Calculated properties

Task: estimate the r²SCAN result for an O atom (bonded to 2 In and 2 Zn; 3.99 Å from the defect) at an O vacancy holding one H (charge -1; as H on metal; the missing O was bonded to 1 In, 1 Ga and 1 Zn; nearest metals In at 1.5 Å, Ga at 1.6 Å, Ga at 2.6 Å, Ga at 3.5 Å and Ga at 3.6 Å) in InGaZnO₄ with an amorphous structure (remark: not checked against measurements; a learned potential made the glass; the structure isn't a minimum in HSE06; metals trap two of the electrons, and in HSE06 such forms are almost never as stable as charge +1; without the cell's charged background, about 0.2 eV higher per unit of positive charge; with the core hole its sign may differ).
Answer: initial-state O 1s binding-energy shift (relative to its element's mean in the defect-free film) 0.11 eV and initial-state O 1s binding-energy shift (relative to the same atom without the defect) -0.39 eV